First-principles data

AlBP2 (#31), +0.75% uniaxial strain along [100] / r2SCAN (remark: without LO-TO splitting) / highest-frequency Γ mode without LO–TO splitting 683 cm-1
Ti2PtCuAl2 intermetallic (#187) / MACE-MPA-0 (machine-learned potential) / bulk modulus B 136 GPa
Zr2Sn (I4/mmm) / HSE06 / calculated band gap 0.00 eV
titanium niobium carbide (TiNbC2) (#187) / HISS / calculated band gap 0.00 eV